First-principles data

Compound	Space group	Method	Remark	Result
half-Heusler HoPtBi	-	r²SCAN + spin-orbit coupling	The undoped crystal's own electrons and holes change the coefficient by 10 μV/K or more up to 10¹⁹ per cm³ at 300 K, up to 10²⁰ at 600 K and up to 10²⁰ at 900 K, and the second set's often at heavier doping and lower temperature too. Those values, of which some even have their sign reversed, hang on the overlap, and on giving electrons and holes the same relaxation time. In the DFT code and without spin-orbit coupling, HSE06 gives these bands no gap	intrinsic carrier density at 300 K 1.8e+19 per cm³; intrinsic carrier density at 600 K 3.5e+19 per cm³; intrinsic carrier density at 900 K 6.1e+19 per cm³
Cs2Te5	Cmcm	HSE06 + spin-orbit coupling	-	intrinsic carrier density at 600 K 1.6e+16 per cm³; intrinsic carrier density at 900 K 5e+17 per cm³
SrCu₂O₄	I4₁/a, #88	r²SCAN + spin-orbit coupling	The undoped crystal's own electrons and holes change the coefficient by 10 μV/K or more up to 10¹⁸ per cm³ at 600 K and up to 10¹⁹ at 900 K, and the second set's often at heavier doping and lower temperature too. Those values, of which some even have their sign reversed, hang on the gap, and on giving electrons and holes the same relaxation time. r2SCAN usually makes a gap too narrow. HSE06 gives these bands a gap of 2.30 eV; The holes are so heavy that they may hop rather than move in bands, which the calculation assumes	intrinsic carrier density at 600 K 1.3e+17 per cm³; intrinsic carrier density at 900 K 5.5e+18 per cm³
ordered Ba₀.₅Ca₀.₅Te₂	P4/nbm, #125	HSE06 + spin-orbit coupling	-	intrinsic carrier density at 600 K 3.6e+16 per cm³; intrinsic carrier density at 900 K 9.8e+17 per cm³
Ca₂AuN	Cmcm, #63	HSE06 + spin-orbit coupling	-	intrinsic carrier density at 300 K 8.7e+19 per cm³; intrinsic carrier density at 600 K 1.3e+20 per cm³; intrinsic carrier density at 900 K 2e+20 per cm³
Sr₂CaAs₂	Ibam, #72	r²SCAN + spin-orbit coupling	-	intrinsic carrier density at 900 K 1.1e+16 per cm³
Cu2ZnSnS4	P-42m	HSE06 + spin-orbit coupling	-	intrinsic carrier density at 600 K 3.3e+15 per cm³; intrinsic carrier density at 900 K 1.7e+17 per cm³
CaPdTe	P6₃/mmc, #194	r²SCAN + spin-orbit coupling	The undoped crystal's own electrons and holes change the coefficient by 10 μV/K or more up to 10¹⁸ per cm³ at 300 K, up to 10¹⁹ at 600 K and up to 10²⁰ at 900 K, and the second set's often at heavier doping and lower temperature too. Those values hang on the gap, and on giving electrons and holes the same relaxation time. r2SCAN usually makes a gap too narrow. HSE06 gives these bands a gap of 0.14 eV	intrinsic carrier density at 300 K 8.8e+17 per cm³; intrinsic carrier density at 600 K 7.3e+18 per cm³; intrinsic carrier density at 900 K 2.7e+19 per cm³